Computed values

According to r²SCAN+rVV10, the band of the O-H stretch of hydrogen-bonded OH bonded to Si (the higher in wavenumber of 2 such; one mode per cell) at the reacting site after the step O-Hf(C5H5)(NMe2)2* → O-HfH(C5H5)(NMe2)* + MeN=CH2 (earlier: HfCp(NMe2)3 binds at O-H and loses NMe2 as HNMe2) on SiO2(101) (α-cristobalite, 4.9 single silanols/nm²) (supercell cross-section 1.6 nm²) (remark: the product may have lower forms) has a mean length of the bonds involved in the stretch of 0.974 Å, a Cartesian IFC between the bonded atoms in the bond direction of 43.2 eV/Å² and a hydrogen-bond length from H to H of 1.75 Å.